formula	symmetry	case	theory	calculated smallest direct gap [eV]
Rb2Ca2SbBi	P4mm, No. 99	at the lattice parameters of K2Ca2SbBi	HSE	2.038
Li4HF3	Pm-3m, No. 221	applied [110]–[001] shear of +2.25%	DD-r²SCANH	11.49